Crystal, Case, Theory, Result
gas-phase ligand exchange Rh(C2H4)2(acac) + AlH3 → RhH(C2H4)2 + AlH2(acac), acac: acetylacetonate, ωB97X-D3(BJ), d(Rh–H) of the new bond in the first product 1.50 Å; Mayer's bond order for the new rhodium-hydrogen bond in the first-listed product 0.97; partial atomic charge (Hirshfeld) on Rh in product 1 0.31 e; d(Al–O) of the new bond in the second product 1.84 Å; MBO(Al–O) for the new bond in the second product 1.38; Hirshfeld charge on Al in the second product 0.41 e
gaseous RhHF2⁻, "doublet, anion of: difluorohydridorhodium", ωB97X-D3(BJ), d(Rh–H) 1.520 Å; Rh–F interatomic distance (central atom to ligand) 1.959 Å; F–Rh–F interatomic angle 171 deg; ∠F–Rh–H 94 deg